Computed values

MnNiSe2 [P-3m1], (10-10) surface, 9.4 Å film / PBEsol+SOC (remark: doubtful) / maximum absolute site-resolved orbital moment m_orb 0.079 Bohr magnetons
RaAlO6I [#149], point defect I_i^×, 27-atom cell / PBEsol+SOC / maximum absolute site-resolved orbital moment m_orb 0.017 Bohr magnetons
cubic BaZrO3 [Pm-3m], Co substituting for Zr, 1 in 8 / PBEsol+SOC / maximum absolute site-resolved orbital moment m_orb 0.393 Bohr magnetons